Simulation summary

Sr3Pm2UP6 [C2/m, #12] | r2SCAN+rVV10 shifted to the HSE06 gap | refractive index at 589 nm (perpendicular to the ab plane) 3.19 | refractive index at 589 nm (along a) 4.13 | refractive index at 589 nm (along b) 4.18
Mn12O7F17 [P1] | r2SCAN+U shifted to the HSE06 gap | refractive index at 589 nm (at 48° from b) 1.72 | refractive index at 589 nm (at 28° from c) 1.91 | refractive index at 589 nm (at 47° from b) 2.79
GeSbTe3 [R-3, #148] | r2SCAN shifted to the HSE06 gap + spin-orbit coupling | refractive index at 589 nm (across c) 4.52 | refractive index at 589 nm (along c) 4.61
BaLaAlO4 [P2_1/m, #11] | r2SCAN shifted to the HSE06 gap | refractive index at 589 nm (along b) 1.84 | refractive index at 589 nm (at 44° from a) 1.87 | refractive index at 589 nm (at 26° from c) 1.89